* all-amorphous ZrO₂-on-Al₂O₃ stack, Zr atom (bonded to 7 O at 2.03 to 2.60 Å; 2.4 Å from the defect's centre; 3.9 Å into the amorphous ZrO2 from the interface) at an O vacancy (charge 0; 4.1 Å into the amorphous ZrO2 from the interface) in a stack: PBEsol ΔSCF on HSE06 geometries (remark: atoms' shifts narrowly missed their lab check; one small model of the interface; includes a wider rearrangement of the stack) core-level Zr 3d binding-energy shift (relative to the mean line inside the amorphous ZrO2 without the defect) -1.20 eV, initial-state part of the Zr 3d shift (relative to the mean line inside the amorphous ZrO2 without the defect) -0.54 eV, final-state (screening) part of the Zr 3d shift (relative to the mean line inside the amorphous ZrO2 without the defect) -0.66 eV
* cassiterite (tin dioxide), Sn-site Sc, spin-polarized, total moment 2 μB at charge state +1 and 1 μB at charge state 0: HSE06 (remark: such values missed their lab check) effective phonon energy (charge +1, along the +1/0 configuration coordinate) 27 meV, relaxation energy (charge 0, from the geometry of charge +1) 1.28 eV, Huang Rhys factor (charge 0, from the geometry of charge +1) 35, effective phonon energy (charge 0, along the +1/0 configuration coordinate) 32 meV
* ferroelectric lithium niobate, Li-site K: HSE06 (remark: a further charge may be stable) lowest stable charge 0.00 e
* amorphous Ga₂O₃, Ga atom (bonded to 5 O; to 4 O without the defect; 3.55 Å from the defect) at an O vacancy with one H 2.9 Å away (charge -1; as H on metal; the missing O was bonded to 3 Ga; the metals nearest to the vacant site are Ga at 1.3 Å, Ga at 1.6 Å, Ga at 2.6 Å, Ga at 3.5 Å and Ga at 3.5 Å): r²SCAN (remark: such values missed their lab check; a learned potential made the glass; metals trap two of the electrons) quadrupole coupling C_Q of ⁷¹Ga 31.5 MHz, field-gradient asymmetry η 0.29
* monoclinic zirconia, Zr-site Rh, charge +2, spin 3/2, about C1 symmetry, nucleus: O with 3 Zr at 2.06 to 2.14 Å, 5.25 Å from the atom with the most spin: r²SCAN on HSE06 geometries (remark: a lower, rearranged state exists) net spin on the atom (in its Voronoi cell) 0.072 electrons
* gas-phase dissociative ionization e⁻ + SnMe3(NiPr2) → SnMe3⁺ + NiPr2 + 2 e⁻: ωB97M-V//ωB97X-D3(BJ) (remark: not checked against measurements) thermochemical threshold energy at 0 K 8.99 eV
* dimerized Si(100) (2×1) fully covered by OH/H pairs, one per dimer, with the OH groups in line along one side of the row, O atom (in a molecule with no bond to the surface; bonded to H and C; donating an H bond to O) of intact adsorbed CF3COOH, surface coverage 0.85 nm⁻²: PBEsol ΔSCF on r²SCAN+rVV10 geometries (remark: not checked against measurements; the surface is metastable, as it has a lower form; at best metastable, as a reacted form is lower; less sure, as electrons probably drifted into a level that the hole pulls down) core-level O 1s binding-energy shift (relative to O bonded to H and C in gaseous CF3COOH) -2.78 eV
* clean MgO(100), one impact of a neutral 15 eV Ar atom, normal incidence (polar angle 0°), impact parameter 0.1 Å to the highest atom (O), 0.09 Å to top O and 0.10 Å to Mg 2.1 Å below the top, slab temperature 0 K: r²SCAN molecular dynamics (remark: not checked against measurements; the total energy wasn't well conserved; one trajectory, not a mean) kinetic energy of the reflected Ar 3.75 eV, share of its energy that the reflected Ar keeps 25.0 %
* isolated slab with 6 metal-atom layers built from bulk antipolar Pbca Hf₀.₅Zr₀.₅O₂ in the (100) orientation, indices defined for lattice constants 10.0, 5.2, 5.1 Å, hafnium and zirconium occupying alternate planes, double-sided adsorption with 3 H₂O per side in a 27 Å² cell: HSE06 on r²SCAN+rVV10 geometries (remark: not checked against measurements) energy relative to the bulk monoclinic (P21/c) phase and free H2O at 0 K -31.4 meV per cation
* ruthenium monosilicide (Pm-3m, No. 221), Ti hopping between interstitial positions: PBEsol on r²SCAN geometries (remark: not checked against measurements) migration barrier (in all three dimensions) 2.13 eV, solution energy at the highest saddle (against bulk Ti) 7.80 eV, energy of the true interstitial above the lowest form, where it takes a host atom's site 1.66 eV, migration barrier as a true interstitial, never resting on a host atom's site 0.59 eV
* HfSiO4 (I41/amd), Al on Si's site next to interstitial H, in its lowest form at each charge: HSE06 (remark: the pair may not be bound; not checked against measurements) lowest principal value of the elastic dipole (positive if it expands the crystal) (charge -2, Fermi level at the valence band top) 6.8 eV, middle principal value of the elastic dipole (positive if it expands the crystal) (charge -2, Fermi level at the valence band top) 10.8 eV, highest principal value of the elastic dipole (positive if it expands the crystal) (charge -2, Fermi level at the valence band top) 27.3 eV
* amorphous mixed oxide of indium, gallium and zinc in the atomic proportions 2:1:3, O atom (neighbours Zn at 1.92 Å (which has 4 O), Zn at 1.95 Å (4 O), In at 2.23 Å (6 O), Zn at 2.37 Å (5 O)), pristine, quenched model 7, 1 eV broadening, energies calibrated against the measured ZnO peak: LAK with a full core hole on r²SCAN geometries (remark: not checked against measurements; a learned potential made the glass) peak cross-section of the O K-edge absorption (1st of 2 peaks) 1.11 Mb, peak cross-section of the O K-edge absorption (2nd of 2 peaks) 0.67 Mb
* HfN (Fm-3m), Sb migration by the vacancy mechanism, on Hf's site, paired with a vacancy of Hf, rich limits set by the pure elements or spontaneous vacancies, ignoring other compounds: r²SCAN (remark: this method missed its lab check; diffusion in real samples may be far faster) activation energy of diffusion with equilibrium vacancies (Hf-rich) 4.79 eV, activation energy of diffusion with equilibrium vacancies (N-rich) 3.90 eV
* zinc blende ZnS doped with 4.17% Mg on the cation sites, no applied stress, one SQS realization with cell contents Zn₄₆Mg₂S₄₈: r²SCAN+rVV10 effective coordination number of Zn 4.0, mean bond length of Zn 2.326 Å, effective coordination number of Mg 4.0, mean bond length of Mg 2.412 Å, effective coordination number of S 4.0, mean bond length of S 2.329 Å
* reaction Ru(cyclo[C(CH2CH2)CHCHCHCH])(EtCp)* → Ru(EtCp)* + cyclo[C(CH2CH2)CHCHCHCH]* on Al/Ru-terminated RuAl(110): rev-vdW-DF2 Ru-C distance in the transition state (breaking bond) 2.72 Å, magnitude of the transition state's imaginary frequency (rigid slab) 160 cm-1, net Bader charge on the adsorbate in the transition state -1.29 e, zero-point correction to the forward barrier -0.01 eV
* all-amorphous Al₂O₃-on-InGaZn₄O₇ stack, Al atom (bonded to 5 O at 1.76 to 1.90 Å; 4.6 Å from the defect's centre; 3.3 Å into the amorphous Al2O3 from the other interface) at an O vacancy with added H (charge +3; 3.7 Å into the amorphous Al2O3 from the interface) in a stack: HSE06 (remark: one small model of the interface; includes a wider rearrangement of the stack; atoms move off their sites; the passivant doesn't stay bonded at the defect; a lower structure may be missing) intrinsic-atomic-orbital (IAO) charge of Al (ground state) 1.34 e